* IrCa₃Si₃ [Cmcm]: r2SCAN meta-GGA ξ0 (clean limit, r2SCAN) 3626 nm, clean-limit London penetration depth (r2SCAN) 77 nm, r2SCAN-calculated λ × mean-squared phonon energy 222 meV², logarithmic average phonon frequency ω_log 20.8 meV
* Ga₃ZnZr₄ [Pmm2]: r2SCAN meta-GGA ξ0 (clean limit, r2SCAN) 1255 nm, clean-limit London penetration depth (r2SCAN) 62 nm, r2SCAN-calculated λ × mean-squared phonon energy 116 meV², logarithmic average phonon frequency ω_log 13.9 meV
* Pr3GaGe3 [Imm2]: r2SCAN meta-GGA ξ0 (clean limit, r2SCAN) 1343 nm, clean-limit London penetration depth 81 nm, r2SCAN-calculated λ × mean-squared phonon energy 82 meV², ω_log (r2SCAN) 11.8 meV
* W3CoB3 [Cmcm]: r2SCAN meta-GGA ξ0 (clean limit, r2SCAN) 1782 nm, clean-limit London penetration depth (r2SCAN) 74 nm, r2SCAN-calculated λ × mean-squared phonon energy 478 meV², logarithmic average phonon frequency ω_log 26.5 meV
* NiLaGe₂ [Cmcm]: r2SCAN meta-GGA ξ0 (clean limit, r2SCAN) 1784 nm, clean-limit London penetration depth (r2SCAN) 55 nm, r2SCAN-calculated λ × mean-squared phonon energy 115 meV², ω_log (r2SCAN) 14.8 meV
* Zn₅Sr [P6/mmm]: r2SCAN meta-GGA ξ0 (clean limit, r2SCAN) 1023 nm, clean-limit London penetration depth (r2SCAN) 40 nm, r2SCAN-calculated λ × mean-squared phonon energy 91 meV², ω_log (r2SCAN) 12.0 meV
* TlRhSm₄ [F4̄3m]: r2SCAN meta-GGA ξ0 (clean limit, r2SCAN) 311 nm, clean-limit London penetration depth (r2SCAN) 147 nm, r2SCAN-calculated λ × mean-squared phonon energy 47 meV², ω_log (r2SCAN) 8.2 meV
* VHfB₄ [P6/mmm]: r2SCAN meta-GGA ξ0 (clean limit, r2SCAN) 3429 nm, clean-limit London penetration depth (r2SCAN) 39 nm, r2SCAN-calculated λ × mean-squared phonon energy 967 meV², logarithmic average phonon frequency ω_log 39.8 meV
* Ga₃Zn₂Nd₂ [Cmcm]: r2SCAN meta-GGA ξ0 (clean limit, r2SCAN) 3693 nm, clean-limit London penetration depth (r2SCAN) 80 nm, λ⟨ω²⟩ 78.1 meV², ω_log (r2SCAN) 12.9 meV
* Ti2ZnGe3 [Amm2]: r2SCAN meta-GGA ξ0 (clean limit, r2SCAN) 1060 nm, clean-limit London penetration depth (r2SCAN) 58 nm, r2SCAN-calculated λ × mean-squared phonon energy 198 meV², logarithmic average phonon frequency ω_log 18.5 meV
* SnNiEr [Pnma]: r2SCAN meta-GGA ξ0 (clean limit, r2SCAN) 2410 nm, clean-limit London penetration depth (r2SCAN) 63 nm, r2SCAN-calculated λ × mean-squared phonon energy 73 meV², logarithmic average phonon frequency ω_log 11.3 meV
* Ni₁₂Y₂P₇ [P6̄]: r2SCAN meta-GGA ξ0 (clean limit, r2SCAN) 918 nm, clean-limit London penetration depth (r2SCAN) 118 nm, r2SCAN-calculated λ × mean-squared phonon energy 206 meV², logarithmic average phonon frequency ω_log 17.2 meV
* Hf₃Ge₂ [P4/mbm]: r2SCAN meta-GGA ξ0 (clean limit, r2SCAN) 411 nm, clean-limit London penetration depth (r2SCAN) 70 nm, r2SCAN-calculated λ × mean-squared phonon energy 144 meV², logarithmic average phonon frequency ω_log 14.2 meV
* In₂AuDy [I4/mmm]: r2SCAN meta-GGA ξ0 (clean limit, r2SCAN) 7355 nm, clean-limit London penetration depth (r2SCAN) 46 nm, r2SCAN-calculated λ × mean-squared phonon energy 40 meV², ω_log (r2SCAN) 8.3 meV